{"compound": "AlN (aluminum nitride)", "system": "(v_Al + Si_Al) complex, charge +1, spin 3/2, about C1 symmetry, nucleus: Al with 4 N at 1.86 to 1.92 Å, 4.6 Å from the atom with the most spin", "method": "HSE06", "remark": "the ground state is unsure; the isotropic part lacks core polarization", "principal ²⁷Al hyperfine coupling of smallest magnitude [MHz]": -9.14, "intermediate-magnitude principal component of A(²⁷Al) [MHz]": -10.1, "²⁷Al principal hyperfine constant A_ii (largest in magnitude) [MHz]": -10.2}
{"compound": "amorphous In-Ga mixed oxide with a molar In-to-Ga ratio of 1:5", "system": "hydroxyl's H at interstitial H (charge +1)", "method": "HSE06 on r2SCAN geometries", "remark": "such values missed their lab check, which had only other elements; a learned potential made the glass; some sites include a lasting rearrangement of the glass", "mean magnitude of the ²H quadrupolar coupling constant C_Q over 32 sites [MHz]": 0.226, "min. absolute ²H QCC (C_Q, 32 sites) [MHz]": 0.116, "²H nuclear quadrupole coupling constant C_Q (absolute value, maximum over 32 sites) [MHz]": 0.292, "site-to-site variation in the absolute ²H quadrupole coupling constant C_Q (1σ, 32 sites) [MHz]": 0.049, "average of abs(C_Q) for hydrogen-2 over the 14 sites where the O it is bound to is bonded to 2 Ga [MHz]": 0.230, "mean magnitude of the ²H quadrupolar coupling constant C_Q over the 5 sites whose O is bonded to 2 In and 1 Ga [MHz]": 0.255}
{"compound": "SiBrN(CH3)2(ads) → SiN(CH3)2(ads) + Br(ads) on C54-TiSi2(131) (Si/Ti termination, a < b < c)", "method": "r2SCAN+rVV10//rev-vdW-DF2", "remark": "not checked against measurements; a pose with a barely broken bond is lower", "energy of reaction with all species adsorbed separately [eV]": -1.34}
{"compound": "bare anatase TiO2(101)", "system": "C atom (bonded to 3 H and N; one of 4 alike) of intact adsorbed SiMe2(NMe2)2, coverage 0.86 per nm²", "method": "r2SCAN ΔSCF on r2SCAN+rVV10 geometries", "remark": "not checked against measurements", "ΔBE(C 1s) relative to C bonded to 3 H and 1 N in Me2Si(NMe2)2(g) [eV]": -0.20, "initial-state C 1s CLS (ref.: C bonded to 3 H and N in gas-phase BDMADMS) [eV]": 1.13, "final-state (FS) component of the C 1s core-electron binding energy shift from C coordinated by 3 H and one N in gas-phase bis(dimethylamino)dimethylsilane (BDMADMS) [eV]": -1.33}
{"compound": "reaction MoCp(CO)2(NO)* → MoCp(CO)2* + NO* on Mo(110) precovered with 4.6 NH per nm²", "system": "1.75 nm² cell", "method": "rev-vdW-DF2", "remark": "the saddle has no imaginary mode on a rigid slab; a lower path, on which other bonds change too, may exist", "d(Mo–N) at the transition state for the bond being cleaved [Å]": 3.29, "net Bader charge on the adsorbate in the activated complex [e]": -3.37, "ΔZPE‡ (forward) [eV]": -0.02}
{"compound": "diamond (Fd-3m) with 3.12% of the C atoms replaced by Sb (5.5×10²¹ cm⁻³)", "system": "periodic array of neutral dopants, at the undoped r2SCAN lattice, no spin-orbit coupling", "method": "r²SCAN", "remark": "the same calculation in HSE06 missed its lab check", "electron optical mass (pristine host, rigid-band model, same carrier concentration) [mₑ]": 0.467, "unscreened plasmon energy of the undoped host at matched electron density in the rigid-band approximation (RBA) [eV]": 4.05}
{"compound": "gas-phase dissociative ionization e⁻ + La(NHMe)3 → La(NHMe)2⁺ (rearranged) + NHMe + 2 e⁻", "method": "PBE0-D3(BJ)//ωB97X-D3(BJ)", "remark": "not checked against measurements", "thermodynamic threshold energy at 0 K [eV]": 8.17}
{"compound": "Nb at an Ti site in a-Ti42Si8N50", "system": "mean over sites", "method": "r²SCAN", "remark": "not checked against measurements; a learned potential made the glass; sites were chosen for an easy hop of the host's atom", "impurity–vacancy binding energy with a neighboring V_Ti (positive values mean attraction) [eV]": -0.03, "migration barrier into a neighboring Ti vacancy [eV]": 1.28}